First-principles data

1. Pb3Y(111) (space group Pm-3m), 8.5 Å slab: DFT (PBE) mean NN distance 3.325 Å, vertical distance between the film's topmost and bottommost nuclei 5.841 Å, minimum nearest-neighbour distance 3.200 Å
2. AlCu2InO4(010) (space group C2/m), 6.0 Å slab: DFT-LDA mean NN distance 1.838 Å, vertical distance between the film's topmost and bottommost nuclei 4.672 Å, minimum nearest-neighbour distance 1.751 Å